DFT results

Formula & Symmetry & System & Method & Result \\
\hline
FePtPdNi & R3m & - & GGA-PBEsol & lattice constant a 2.669 Å; lattice constant c 25.47 Å; density 13.19 g/cm³; mean distance to the nearest neighbour 2.526 Å; shortest distance from Pt to its first shell of neighbours 2.634 Å; longest distance from Pt to its first shell of neighbours 2.834 Å \\
Ni$_2$Cu$_3$ & C2/m & -1% uniaxial strain along [100] & r²SCAN & longest distance from Ni to its first shell of neighbours 2.516 Å; mean transverse strain 0.275 % \\
Nb3VC2 & P3m1 & +3% shear strain between [1-100] and [11-20] & MACE-MPA-0 (machine-learned potential) & lowest optical phonon at the zone centre (negative if imaginary) 60.38 cm⁻¹ \\
NiRu & Pmm2 & - & GGA-PBEsol & density of states within about 0.2 eV of the Fermi level 1.251 states/eV per atom \\